Computed values

Compound	Case	Functional	Remark	Result
hydrogen interstitial near the interface between orthorhombic Hf0.5Zr0.5O2(100) and amorphous Al2O3	depth of 3.5 Å in amorphous Al2O3 from interface 1, 1 O neighbor(s) in charge state +1, 2 Al neighbor(s) in charge state -1	TASK	one site in one model; its depth differs with its charge; the same calculation in HSE06 missed its lab check	effective U for charge state 0 -3.58 eV
vacant Al site near the boundary between Al2O3 and Al0.25Ga0.75N(0001)	6.0 Å into the Al0.25Ga0.75N from interface 1 (Ga-face (0001) Al0.25Ga0.75N against Al2O3), site bonded to 4 N	DFT (r2SCAN)	one site in one model; a broken-symmetry spin state; the same calculation in HSE06 missed its lab check	effective U for charge state 0 0.89 eV
interstitial O atom close to the interface between SiO2 and 4H-SiC(1-100)	interface 2, site 5.5 Å inside 4H-SiC, bonding (1C, 1Si) at 0 and 4Si at -2	DFT (r2SCAN)	one site in one model; its depth differs with its charge; the same calculation in HSE06 missed its lab check	effective U for charge state -1 -1.81 eV
vacant Ga site near the interface of pseudomorphic Al0.5Ga0.5N on GaN(0001)	depth 1.6 Å in GaN, interface 2 = N-polar (000-1) GaN meeting Al0.5Ga0.5N, 4 N nearest neighbours	hybrid DFT (HSE06)	one site in one model; this method missed its lab check	effective U for charge state -1 0.42 eV; effective U for charge state -2 0.46 eV